crystal, space group, functional, remark, mixing enthalpy with respect to Fd-3m BaIn2O4 and Fd-3m BaGa2O4 [meV per atom]
barium indium gallium oxide BaInGaO4, "Imma, no. 74", r²SCAN, doubtful: the cell and its end members may not have kept one structure, -0.363
Ba2In3GaO8, R-3m, r²SCAN, doubtful: the cell and its end members may not have kept one structure, 0.904